[scalar-relativistic ωB97M-V] Sb + Re system (two neutral atoms in free space), lowest state identified, atoms colliding head-on, vs. initial relative kinetic energy (remark: not checked against measurements): distance of closest approach (at 300 eV) = 0.998 Å, distance of closest approach (at 1000 eV) = 0.748 Å, distance of closest approach (at 3000 eV) = 0.552 Å
[r2SCAN on r2SCAN+rVV10 geometries] isolated slab with 5 metal-atom layers built from bulk ferroelectric Pca21 Hf0.5Zr0.5O2 in the (111) orientation, 1:1 replacement of O with NH on both faces, 4 per face per 45 Å² cell, Hf and Zr occupying alternate planes, polar along c (remark: not checked against measurements; sensitive to the arrangement of H): vacuum level at the polarization's positive face minus that at its negative face = -1.72 eV
[ωB97X-D3(BJ)] gaseous MoH2, name: molybdenum dihydride: zero-point energy = 0.264 eV
[ωB97M-V//r2SCAN+rVV10] hydroxylated monoclinic ZrO2(-111), with 4.5 bridging OH per nm², reaction O-H* + TiCl4 → O-TiCl3* + HCl (first ligand exchange), 1.33 nm² cell (remark: r2SCAN+rVV10 missed its lab check on barriers): activation barrier (from the adsorbed state) = 1.01 eV, transition-state energy (relative to the separated reactants) = -2.02 eV, reverse barrier (from the adsorbed products) = 0.54 eV, overall barrier (largest rise from any state to a later one, desorption included) = 1.01 eV
[HSE06 at r2SCAN's lattice] monoclinic hafnium oxide (P2_1/c, no. 14), complex formed by Hf-site Sr and O-site N, charge +3, at a 3-fold site of O, C1 symmetry, local vibrational mode: the highest of 2, mainly a stretch of O-N (remark: its lab check passed, but had no case like this): harmonic wavenumber = 1429 cm-1
[r2SCAN ΔSCF on r2SCAN+rVV10 geometries] gaseous bis(diethylamino)silane (SiH2(NEt2)2), C atom (bonded to 3 H and C; one of 4 alike), in the isolated-molecule limit: core-level C 1s binding energy (from the vacuum level, calibrated to one measured line) = 290.20 eV, core-level C 1s binding-energy shift (relative to C bonded to 4 H in gaseous CH4) = -0.64 eV, initial-state part of the C 1s shift (relative to C bonded to 4 H in gaseous CH4) = 0.16 eV, final-state (screening) part of the C 1s shift (relative to C bonded to 4 H in gaseous CH4) = -0.80 eV
[r2SCAN-D4//ωB97X-D3(BJ)] WO2(OH)2 → WO(OH)2 + O (gas phase) (remark: not checked against measurements): bond dissociation energy at 0 K = 7.38 eV
[r2SCAN+rVV10] Sc-doped antipolar orthorhombic Pbca Hf0.5Zr0.5O2 with 6.25% Sc on the cation sites and 1.56% charge-compensating O vacancies on the O sites, in-plane lattice fixed to the polar phase's (111) plane at +2% biaxial strain, most stable orientation of this phase, one Hf15Zr15Sc2O63 special quasirandom structure (remark: not checked against measurements): calculated band gap (counting any defect levels) = 4.0 eV
[rev-vdW-DF2] the reaction Rh(C2H4)2* → Rh(C2H4)* + C2H4* on Si-terminated MnP-type RhSi(011) (axes b < a < c): Rh-C distance in the transition state (breaking bond) = 3.25 Å, magnitude of the transition state's imaginary frequency (rigid slab) = 79 cm-1, net Bader charge on the adsorbate in the transition state = -0.76 e, zero-point correction to the forward barrier = -0.08 eV
[PBEsol on r2SCAN geometries] substitutional Rh on the Ta site in amorphous Ta4N5, mean of the per-site values (remark: not checked against measurements; a learned potential made the glass): substitution energy (against bulk Rh and bulk Ta) = 2.09 eV
[HSE06 at r2SCAN's lattice] zincite (zinc oxide), complex formed by interstitial H and a missing O atom, charge +1, C3v symmetry, local vibrational mode: the highest of 2, 2-fold degenerate (remark: the H fills the vacancy): harmonic wavenumber (72-site cell, one k-point) = 896 cm-1
[harmonic transition-state theory on RPBE//rev-vdW-DF2] reaction Ru(cymene)(chd)* + O* → Ru(cymene)* + cyclo[CH(O)CH2CH2CHCHCH]* on Ru(10-15), chd: 1,3-cyclohexadiene, cymene: p-cymene (remark: the barrier may be far too high, as the path may not begin at the reactant's lowest pose): log10 of the forward rate constant in s⁻¹ (200 °C, per site at unit coverages) = -16.9, log10 of the forward rate constant in s⁻¹ (300 °C, per site at unit coverages) = -11.6, log10 of the forward rate constant in s⁻¹ (400 °C, per site at unit coverages) = -7.9, log10 of the backward rate constant in s⁻¹ (300 °C, per site at unit coverages) = -5.1
[LAK ΔSCF on r2SCAN geometries] amorphous In-Ga-Zn-O (In:Ga:Zn = 10:1:1), O atom (neighbours In at 2.10 Å (which has 4 O), In at 2.15 Å (6 O), In at 2.26 Å (6 O), In at 2.39 Å (4 O); 2.53 Å from the defect) at interstitial H (charge -1; as H on metal; nearest metals In at 1.8 Å, In at 2.7 Å, In at 2.7 Å, In at 3.1 Å and In at 3.1 Å) (remark: not checked against measurements; a learned potential made the glass; usually not the lowest form at this charge; without the cell's charged background, about 0.2 eV higher per unit of positive charge): core-level O 1s binding-energy shift (relative to its element's mean in the defect-free film) = 0.39 eV
[r2SCAN+rVV10] clean (111) surface of copper, C atom (bonded to 3 H and C; one of 2 alike) of intact adsorbed acetone, at a coverage of 1.14/nm²: shortest bond length C-H = 1.09 Å, longest bond length C-H = 1.10 Å, bond length C-C = 1.49 Å, height above the adsorbate-free surface's top heavy atom = 3.1 Å
[optB88-vdW//r2SCAN+rVV10] bare tungsten(110), reaction Si2Cl6 → Si2Cl6* (between the inhibitors) at a full inhibitor layer of (dimethylamino)trimethylsilane (bound by SiMe3(NMe2) → SiC5H14N* + ½ H2; 2.0 per nm²), 1.48 nm² of surface per supercell (remark: not checked against measurements; other bonds change too; the inhibitors move aside, over an unknown barrier): reaction energy (from the separated reactants to the adsorbed products) = -1.78 eV
[r2SCAN+rVV10//rev-vdW-DF2] the reaction CH3C(CH2)CH3* → CH3C(CH)CH3* + H* on Mo/N-terminated β-Mo2N(001) (remark: the same calculation in rev-vdW-DF2 missed its lab check): activation barrier from the adsorbed reactant = 0.63 eV, energy of the transition state relative to the gas-phase reactant = -1.06 eV
[rev-vdW-DF2] amorphous SiO2 with 4.1 Si-CH3 per nm², band of the symmetric C-H stretch of CH3 bonded to Si (6 modes per cell), computational cell 1.5 nm² in area (remark: not checked against measurements; one small patch, and a learned potential made the glass): infrared intensity (per cell, field normal to the surface) = 6.7 km/mol
[PW6B95-D3(BJ)//ωB97X-D3(BJ)] the gas-phase reaction H2O + cyclo[CH2SiH2CH2SiH2] → CH3SiH2CH2SiH2OH, second reactant: a molecular model of a carbosilane ring of two Si; surface modeled: a low-k organosilicate (remark: not checked against measurements): activation enthalpy at 298 K (from separated reactants, singlet path) = 126.7 kJ/mol
[r2SCAN-D4//ωB97X-D3(BJ)] gas-phase dissociative ionization e⁻ + SiCl3(NHMe) → SiCl3⁺ + NHMe + 2 e⁻ (remark: not checked against measurements): thermochemical threshold energy at 0 K = 12.06 eV
[r2SCAN meta-GGA] amorphous InGaZnO4, O atom (bonded to 3 In, 1 Ga and 1 Zn; 3.86 Å from the defect) at an O vacancy (charge 0; the missing O was bonded to 1 In, 1 Ga and 2 Zn; nearest metals Zn at 1.5 Å, Ga at 2.0 Å, Zn at 2.3 Å, In at 2.9 Å and Ga at 3.3 Å) (remark: not checked against measurements; a learned potential made the glass; with the core hole its sign may differ): initial-state O 1s binding-energy shift (relative to its element's mean in the defect-free film) = -0.08 eV, initial-state O 1s binding-energy shift (relative to the same atom without the defect) = -0.17 eV
[r2SCAN+rVV10] otherwise H-covered Si(110), band of the bend of SiH bonded to three Si (mixed with the twist of SiH2 bonded to C and Si; 5 modes per cell) at the reacting site before the step SiH2CH3* → SiH* + CH4(g) (at two bonded surface atoms (Si-SiH2CH3 and Si-H)), 1.3 nm² cell: harmonic wavenumber (intensity-weighted mean) = 624 cm-1, harmonic wavenumber with D in place of H = 466 cm-1
[LAK on r2SCAN geometries] F-43m InP with [Be_In] = 1.2×10²¹ cm⁻³ (6.25% of In sites), ordered neutral dopants, r2SCAN+rVV10 lattice parameters of the pristine host, spin-orbit coupling neglected (remark: not checked against measurements): shift of the valence band edge on doping (aligned at the host's cores) = 0.076 eV, spectral weight kept by the valence band edge = 96 %, share of the valence band edge on Be = 0.8 %, shift of the conduction band edge on doping (aligned at the host's cores) = 0.071 eV, spectral weight kept by the conduction band edge = 99 %, share of the conduction band edge on Be = 1.4 %
[r2SCAN + Boltzmann transport with a constant mean free path] B2 AuLu, geometry optimized at the r²SCAN level (remark: not checked against measurements): transverse orbital magnetoresistance Δρ/ρ (averaged over three axes, with field times mean free path at 100 T nm) = 0.84 %, transverse orbital magnetoresistance Δρ/ρ (averaged over three axes, with field times mean free path at 1000 T nm) = 22 %, longitudinal orbital magnetoresistance Δρ/ρ (averaged over three axes, with field times mean free path at 100 T nm) = 0.26 %, longitudinal orbital magnetoresistance Δρ/ρ (averaged over three axes, with field times mean free path at 1000 T nm) = 6.4 %
[PBEsol on r2SCAN geometries] substitutional Si on the Ta site in amorphous Ta50N32O18, mean of the per-site values (remark: not checked against measurements; a learned potential made the glass; some hops don't start from their lowest state; some hops differ from the host atom's; sites were chosen for an easy hop of the host's atom): binding energy to a neighbouring Ta vacancy (positive if they attract) = 0.65 eV, activation energy of the vacancy hop relative to Ta's own (barrier difference less binding) = -0.81 eV
[r2SCAN ΔSCF on r2SCAN+rVV10 geometries] clean α-Al2O3(0001) slab, N atom (bonded to 2 C, and to Al of the surface) of intact adsorbed pyridine, at a coverage of 0.73/nm² (remark: less sure, as electrons probably drifted into a level that the hole pulls down): core-level N 1s binding energy (from the vacuum level of the adsorbate-free surface, calibrated to one measured line) = 405.99 eV
[RPBE//rev-vdW-DF2] elementary step AlClF* + * → AlCl* + F* on Al3Ti(110) with Al termination (remark: this method puts whole depositions too far uphill): reaction energy (each species adsorbed separately) = 0.46 eV
[HSE06 hybrid DFT] O vacancy near the interface of HfO2/SiO2 on Si(001), interface 4 between the lower (001) face of Si and amorphous SiO2, 0.9 Å into the SiO2, 2 Si nearest neighbours (remark: one site in one model; a metastable level; not converged with the cell's size; this method missed its lab check; includes rebonding): vertical level above valence band of Si (charge +2 to +1) = 0.70 eV, relaxation energy after the vertical transition (charge +2 to +1) = 0.42 eV, mass-weighted displacement ΔQ between the charge states (+2/+1) = 3.2 amu^½ Å
[HSE06 on r2SCAN geometries] amorphous oxide of In and Ga in the atomic ratio 1:1, O atom (bonded to 4 In; 2.42 Å from the defect) at an O vacancy (charge 0; the missing O was bonded to 4 In; nearest metals In at 1.7 Å, In at 2.1 Å, In at 2.5 Å, In at 2.6 Å and Ga at 3.8 Å) (remark: such values missed their lab check; a learned potential made the glass; includes a lasting rearrangement of the glass; the sign means little, as η is near 1): quadrupole coupling C_Q of ¹⁷O = -2.45 MHz
[PBE0-D3(BJ)/SMD//B3LYP-D4] H3O⁺-mediated Ga–P bond hydrolysis in GaCl2(H2O)–PH2 (GaP cluster model) in aqueous solution, reactants plus 3 explicit H2O, etchant conc. 1 M, hydrolysis route (remark: this method missed its lab check; the metal has fewer neighbors than in many solids, so may react far more easily than its film; the metal may hold too few waters; ωB97M-V's barriers on metals are below measured ones): Gibbs energy barrier at 25 °C (largest rise from the reactants or any minimum reached first) = 44.5 kJ/mol, log10 of the Eyring rate per bond in s⁻¹ (25 °C, 1 mol/L of etchant) = 5.0
[HSE06 on r2SCAN geometries] amorphous oxide of In and Zn in the atomic ratio 1:3, 54 Zn atoms, melt-quench model no. 3, without defects (remark: such values missed their lab check; a learned potential made the glass): mean size of the quadrupole coupling C_Q of ⁶⁷Zn (over all) = 21.7 MHz, mean size of the quadrupole coupling C_Q of ⁶⁷Zn (over the 41 bonded to 4 O) = 21.9 MHz, mean size of the quadrupole coupling C_Q of ⁶⁷Zn (over the 11 bonded to 5 O) = 15.9 MHz
[TASK] V_O near the Al2O3/GaN(0001) interface, interface 1, GaN (0001) (Ga face)/amorphous Al2O3, d = 3.6 Å into the Al2O3, site bonded to 3 Al atoms (remark: one site in one model; a metastable level in HSE06; the same calculation in HSE06 missed its lab check): transition level above valence band of GaN (+1/0) = 2.34 eV
[ωB97X-D3(BJ)] intermediate in the gas-phase formation of Rh(CH3)Cl2 and Al(CH3)2Cl from RhCl3 and Al(CH3)3 via ligand exchange, singlet, containing both reactant and product bonds, off the reaction pathway: Rh-Cl distance (bond that the reaction breaks) = 2.27 Å, Rh-Cl Mayer bond order (bond that the reaction breaks) = 0.83, Al-C distance (bond that the reaction breaks) = 2.05 Å, Al-C Mayer bond order (bond that the reaction breaks) = 0.62, Rh-C distance (bond that the reaction forms) = 2.25 Å, Rh-C Mayer bond order (bond that the reaction forms) = 0.56